monoclinic Zr3GeSn2 (Cm, No. 8) was studied in MACE-MPA-0 (machine-learned potential), where its shear modulus (VRH average) equals 33.73 GPa, its Hill Young's modulus EH equals 90.98 GPa, its VRH Poisson's ratio equals 0.349, its longitudinal sound velocity vl (polycrystalline) equals 4.437 km/s, its aggregate shear-wave velocity VS equals 2.139 km/s and its Debye temperature from elastic wave velocities equals 255.8 K.